{"compound": "underdense amorphous InGaZnO4 of density 4.75 g/cm³", "system": "O atom (bonded to 2 Ga and 1 Zn; 2.90 Å from the defect) at an O vacancy holding one H (charge -1; as H on metal; the missing O was bonded to 2 In, 1 Ga and 1 Zn; nearest metals Ga at 1.7 Å, Zn at 2.6 Å, In at 2.6 Å, In at 3.0 Å and Zn at 3.4 Å)", "method": "HSE06 on r2SCAN geometries", "remark": "such values missed their lab check; a learned potential made the glass; it may ionize in a larger cell; metals trap two of the electrons, and in HSE06 such forms are almost never as stable as charge +1; includes a lasting rearrangement of the glass", "¹⁷O NMR quadrupolar coupling parameter C_Q [MHz]": 5.45}